r2SCAN+rVV10 predicts that SnBiCsTe3 (#11) has a calculated E_gap of 1.0 eV.
hybrid DFT (HSE06) gives MgCa2BaTe4 (#63) a calculated E_gap of 2.1 eV.
hybrid DFT (HSE06) gives SnAu2Ca (#194) a calculated E_gap of 0.0 eV.
DFT (r2SCAN) predicts that ordered Ba0.125Sr0.125Ca0.75 (#187) has a calculated E_gap of 0.0 eV.
r2SCAN+rVV10 predicts that K5OBrCl2 (Immm) has a calculated E_gap of 1.5 eV.
hybrid DFT (HSE06) gives InLuBa2Se5 (#36) a calculated E_gap of 2.1 eV.
DFT (r2SCAN) gives Co5Ge (#65) a calculated E_gap of 0.0 eV.
DFT (r2SCAN) predicts that AgTlF3 (#221) has a calculated E_gap of 0.0 eV.
GW (G₀W₀@r2SCAN) predicts that orthorhombic AgTaO3 (Cmcm) has a calculated E_gap of 3.5 eV.
DFT (r2SCAN) predicts that SnIn4Mg7 (#164) has a calculated E_gap of 0.0 eV.
r2SCAN+rVV10 gives KAs (#19) a calculated E_gap of 1.0 eV.
DFT (r2SCAN) gives Ti2HfS (#63) a calculated E_gap of 0.0 eV.
hybrid DFT (HSE06) gives ordered Hf0.5Zr1.5N (#164) a calculated E_gap of 0.0 eV.
hybrid DFT (HSE06) predicts that NaCl-type NpS has a calculated E_gap of 0.0 eV.
DFT (r2SCAN) gives SnFe6Y12 (#204) a calculated E_gap of 0.0 eV.
hybrid DFT (HSE06) gives PtGd2BaO5 (#127) a calculated E_gap of 4.0 eV.
DFT (r2SCAN) gives Rh5FeTi2 (#55) a calculated E_gap of 0.0 eV.
hybrid DFT (HSE06) gives K2Mo3As4O20 (C2/c) a calculated E_gap of 4.3 eV.
GW (G₀W₀@r2SCAN) gives Sr2TaN3 (C2/c) a calculated E_gap of 3.8 eV.
hybrid DFT (HSE06) gives CoCdSrF6 (#163) a calculated E_gap of 4.3 eV.
DFT (r2SCAN) gives Ga4V2Mg (#139) a calculated E_gap of 0.0 eV.
hybrid DFT (HSE06) predicts that BaPd2P2 (P4/mmm) has a calculated E_gap of 0.0 eV.
hybrid DFT (HSE06) predicts that Rh2NiO6 (#162) has a calculated E_gap of 0.0 eV.
hybrid DFT (HSE06) gives WBi2Ba3O9 (#165) a calculated E_gap of 2.8 eV.